Calculated properties

Compound, Symmetry, System, Functional, Remark, Result, observed
V₂Se₅, I4/mmm, at 4 gigapascals, DFT (PBEsol), "doubtful: the k-mesh, or the interpolation on it, may be too coarse", electronic density of states near the Fermi level (within about 0.2 eV) 0.701 states/eV per atom, -
ordered ReS₀.₅Se₀.₅Te, P3m1, -, TPSS, -, electronic density of states near the Fermi level (within about 0.2 eV) 0.842 states/eV per atom, -
Ba₂MnNiO₆, P4/mmm, [110] axis strained uniaxially by +1%, revPBE, -, electronic density of states near the Fermi level (within about 0.2 eV) 0.994 states/eV per atom; spin polarization near EF -0.06 %; maximum atom-resolved spin moment 2.480 Bohr magnetons, -
NbW₂Mo, P2/m, (001) plane strained biaxially by +1%, DFT (PBE), -, electronic density of states near the Fermi level (within about 0.2 eV) 0.431 states/eV per atom; Fermi velocity averaged over the Fermi surface 7.437 10⁵ m/s; strain energy per atom 4.232 meV atom⁻¹; average of the two in-plane principal stresses (tension taken as positive) 4.060 GPa, -
fcc niobium, -, -, DFT (PBE), -, electronic density of states near the Fermi level (within about 0.2 eV) 1.503 states/eV per atom; Fermi velocity averaged over the Fermi surface 4.995 10⁵ m/s, -
PbV₂SnO₆, Fm3̄m, -, r2SCAN+rVV10, -, electronic density of states near the Fermi level (within about 0.2 eV) 0.309 states/eV per atom; spin polarization near EF 99.62 %; maximum atom-resolved spin moment 1.063 Bohr magnetons, -
PbSiAs₂, P3m1, -, LAK, -, electronic density of states near the Fermi level (within about 0.2 eV) 0.306 states/eV per atom; Fermi velocity averaged over the Fermi surface 6.823 10⁵ m/s, -
Ge₂C₃, R3̄m, -, GFN1-xTB (tight binding), -, electronic density of states near the Fermi level (within about 0.2 eV) 0.199 states/eV per atom, -
ordered Ta₀.₂₅Nb₀.₇₅N, Pmm2, -, AM05, -, electronic density of states near the Fermi level (within about 0.2 eV) 0.194 states/eV per atom, -
CaCu5-type SrCu5, P6/mmm, -, DFT (PBEsol), -, electronic density of states near the Fermi level (within about 0.2 eV) 0.480 states/eV per atom, -
NiAl₇, I4/mmm, (001) plane strained biaxially by +3.6%, DFT-LDA, -, electronic density of states near the Fermi level (within about 0.2 eV) 0.333 states/eV per atom; average of the two in-plane principal stresses (tension taken as positive) 7.215 GPa, -
SnSi3C2Ge2, Cm, +2% uniaxial strain along [001], DFT (PBEsol), -, electronic density of states near the Fermi level (within about 0.2 eV) 0.122 states/eV per atom; strain energy per atom 3.363 meV atom⁻¹; uniaxial stress σ (positive in tension) 3.296 GPa, -
ordered Sn₀.₅Ge₀.₅, I4̄m2, (001) plane strained biaxially by +2.4%, r2SCAN meta-GGA, -, electronic density of states near the Fermi level (within about 0.2 eV) 0.095 states/eV per atom; strain energy per atom 8.317 meV atom⁻¹; average of the two in-plane principal stresses (tension taken as positive) 1.937 GPa, -
PdPtCo2O4, C2/m, +2% biaxial strain in the (010) plane, DFT-LDA, -, electronic density of states near the Fermi level (within about 0.2 eV) 0.207 states/eV per atom; average of the two in-plane principal stresses (tension taken as positive) 10.58 GPa, -
siderite (iron carbonate), R3̄c, -, DFT (PBE), -, electronic density of states near the Fermi level (within about 0.2 eV) 0.850 states/eV per atom; spin polarization near EF -100 %; maximum atom-resolved spin moment 3.595 Bohr magnetons, "ordered moment 5 μB (calcite type, for Fe, neutron diffraction)"
Au₂AgIn₂, P3m1, at 4 gigapascals, PBE+D3(BJ), doubtful, electronic density of states near the Fermi level (within about 0.2 eV) 0.346 states/eV per atom, -